Calculated properties

Task: estimate the DFT-PBE result for orthorhombic CO2 (C2221, #20).
Answer: density 3.005 g/cm^3, average distance from each atom to its closest neighbor 1.391 Å, lattice parameter a 3.934 Å, unit-cell edge length b 7.219 Å, length of lattice vector c 6.851 Å and ⟨d⟩ from the C site to its 4 NNs 1.399 Å
Experimentally, CO2 (solid, Pa-3) has a density of 1.627 g/cm³ (143 K).

Q: What does GFN1-xTB (tight binding) give for trigonal W3ReS6Se2 (P3m1, #156) (remark: doubtful: it relaxed to a cell whose proportions differ from the given one's by over 8%)?
A: The elastic stiffness coefficient c33 is 82.69 GPa and the elastic stiffness coefficient c44 is 10.37 GPa.